First-principles data

According to r²SCAN, a Zn atom (bonded to 4 O; 3.80 Å from the defect) at an O vacancy holding two H (charge 0; as two H on metals; the missing O was bonded to 1 Ga and 2 Zn; nearest metals Ga at 1.8 Å, Zn at 2.0 Å, Zn at 2.1 Å, Zn at 2.8 Å and Zn at 3.7 Å) in Ga-Zn-O in the amorphous phase (Ga:Zn at. ratio 1:1) (remark: not checked against measurements; a learned potential made the glass; with the core hole its sign may differ) has a Zn 1s binding energy shift without final-state effects, relative to the Zn average in the defect-free film of -0.17 eV and an initial-state ΔBE(Zn 1s) vs. the same atom without the defect of 0.40 eV.
According to GGA-PBEsol, vacancy-compensated Zr-doped rocksalt Zn0.67Mg0.33O (Zr on 4.17% and vacancies on 4.17% of all cation sites) (unstressed, disorder represented by a single Zn28Mg16Zr2O48 quasirandom cell) (remark: not checked against measurements) has a lattice constant a of 4.267 Å.